When LiRuNiGa intermetallic (space group No. 216) is calculated with SevenNet-l3i5 (machine-learned potential), the shear modulus (Hill average) is 42.10 GPa, the Young's modulus (Hill average) is 116.5 GPa, the elastic constant C11 is 196.5 GPa, the elastic constant C12 is 152.6 GPa, the elastic constant C44 is 64.99 GPa and the highest zone-centre vibration of the computed cell is 429.5 cm⁻¹.